Crystal  Space group  Theory  r²SCAN minimum phonon wavenumber (q = 0 optical modes and cell-doubling modes) [cm^-1]
tetragonal zinc indium telluride  I4̄  DFT-r2SCAN  29